Calculated properties

| crystal | symmetry | system | functional | ΔE_sub [eV] |
|---|---|---|---|---|
| ordered Ge₀.₂Si₀.₈ | Cm | Bi incorporated on the Ge sublattice (site 2 of 2), 1 in every 6 substituted | PBE | 1.49 |